First-principles data

α-cristobalite SiO2(101) with 4.9 F per nm², etch step (*O)2SiF2 + HF(g) + NH3(g) → (*O)SiF3 + *OH + NH3(g) (HF breaking the Si-O back bond, with NH3 as the proton's relay; once the site has reacted with 1 HF), 1.63 nm² cell by r2SCAN+rVV10 → zero-point vibrational energy (ZPVE) correction to the coadsorption energy of the two unreacted molecules 0.16 eV, zero-point contribution to ΔE_rxn from separated reactants to separated products 0.10 eV